Simulation summary

Crystal, Case, Functional, Remark, Log10 of the binding constant at 25 °C
solution equilibrium [Bi(H2O)8]^3+ + C3H3N2^- <=> [Bi(C3H4N2)(OH)(H2O)5]^2+ + 2 H2O with water as the solvent, "ligand, in any protonation state: imidazole", ωB97M-V/SMD//B3LYP-D4 with 12 explicit outer waters plus a DLPNO-CCSD(T) correction found without them, the same calculation in ωB97M-V/SMD missed its lab check; the method's mean absolute error on like measurements is 2.3 log units, 19.3